Computed values

| Formula | Space group | System | Functional | Remark | Result |
|---|---|---|---|---|---|
| MgYAl | - | (10-10) film, about 9 Å thick | DFT-HSE06 | - | density of states within about 0.2 eV of the Fermi energy 0.816 states/eV per atom |
| YGe | I4_1/amd | (0 0 1)-oriented surface, 21.3 Å film | DFT-PBEsol | - | density of states within about 0.2 eV of the Fermi energy 0.668 states/eV per atom |
| WTa | Fd-3m | (1 1 0)-oriented surface, 6.8 Å film | DFT-PBEsol | - | density of states within about 0.2 eV of the Fermi energy 0.911 states/eV per atom |
| GaAu2Mg | P6_3/mmc | (10-10)-oriented surface, 7.6 Å film | vdW-DF-cx | doubtful | density of states within about 0.2 eV of the Fermi energy 0.341 states/eV per atom |
| Cr6W7 | R-3m | (10-11)-oriented surface, 4.1 Å film | HISS | - | density of states within about 0.2 eV of the Fermi energy 0.366 states/eV per atom; spin polarisation of the electronic states near the Fermi level 41.79 %; largest local magnetic moment (spin contribution) 3.740 μ_B |
| Co2VMg | P4/mmm | (1 1 0)-oriented surface, 8.1 Å film | DFT-r2SCAN | doubtful | density of states within about 0.2 eV of the Fermi energy 0.742 states/eV per atom; spin polarisation of the electronic states near the Fermi level -30.10 %; largest local magnetic moment (spin contribution) 1.417 μ_B |
| NbNi4 | Imma | (001) surface, 12.2 Å film | MGGAC | - | density of states within about 0.2 eV of the Fermi energy 0.748 states/eV per atom |
| Rh2In3 | P-3m1 | - | r²SCAN+SOC | - | density of states within about 0.2 eV of the Fermi energy 0.617 states/eV per atom |